formula & system & functional & remark & adsorption energy (negative if bound) [eV] \\
\hline
H2 adsorbate on the (101) surface of α-cristobalite SiO2 with a single silanol coverage of 4.9 per nm² & molecularly adsorbed at 0.61 per nm² & rev-vdW-DF2//r²SCAN+rVV10 & the same calculation in r2SCAN+rVV10 missed its lab check & -0.07 \\